First-principles data

* α-cristobalite SiO2(101) with 4.9 single silanols per nm², surface O atom (bonded to Si, and to Si of the adsorbate; level with the adsorbate-free surface's top heavy atom) beside the adsorbed product of the step O-SiH2(NEt2)* + O3 → O-SiH2(NEtCHMe-OOOH)* (earlier: SiH2(NEt2)2 binds at O-H and loses NEt2 as HNEt2), coverage 0.61 per nm²: HSE06 ΔSCF on r2SCAN+rVV10 geometries (remark: its lab check passed, but had no case like this; the product may have lower forms) E_B(O 1s) (adsorbate-free surface E_vac = 0, calibrated to one experimental line) 537.65 eV, O 1s binding energy shift relative to the substrate peak -0.30 eV
* bare monoclinic HfO2(001), surface O atom (bonded to 2 Hf; accepting an H bond from O; level with the adsorbate-free surface's top heavy atom) beside intact adsorbed H2O2, coverage 0.95 per nm²: HSE06 ΔSCF on r2SCAN+rVV10 geometries (remark: its lab check passed, but had no case like this; the surface is metastable, as it has a lower form; at best metastable, as a reacted form is lower; a bond of the surface opens) E_B(O 1s) (adsorbate-free surface E_vac = 0, calibrated to one experimental line) 535.38 eV, O 1s binding energy shift relative to the substrate peak -0.67 eV
* pristine (101) facet of anatase TiO2, surface O atom (bonded to 2 Ti, and to Ga of the adsorbate; level with the adsorbate-free surface's top heavy atom) beside intact adsorbed GaMe3, coverage 0.86 per nm²: r2SCAN ΔSCF on r2SCAN+rVV10 geometries (remark: its lab check passed, but had no case like this) E_B(O 1s) (adsorbate-free surface E_vac = 0, calibrated to one experimental line) 535.71 eV, O 1s binding energy shift relative to the substrate peak 0.13 eV, initial-state contribution to the O 1s core-level shift relative to the substrate peak -0.01 eV, O 1s final-state shift vs. the substrate line 0.14 eV